Ni3 O8 Zn5 [No. 156] was studied in PBE+U, where its highest spin magnetic moment among all atomic sites equals 1.800 Bohr magnetons.